DFT results

CoGaGe (No. 166)
functional: r²SCAN
density: 7.65 g/cm³
cohesive energy: 3.88 eV/atom
states at Fermi level: 0.607 per eV per atom

BiSc2AlTe5 (No. 6)
functional: r²SCAN+rVV10
density: 5.65 g/cm³
energy above competing phases: 32 meV/atom
cohesive energy: 3.98 eV/atom
states at Fermi level: 0.05 per eV per atom

BaAgZnO3 (No. 63)
functional: r²SCAN
density: 6.65 g/cm³
energy above competing phases: 62 meV/atom
cohesive energy: 4.05 eV/atom
states at Fermi level: 0.11 per eV per atom

MgAl2SnO6 (No. 33)
functional: r²SCAN
density: 4.65 g/cm³
cohesive energy: 5.69 eV/atom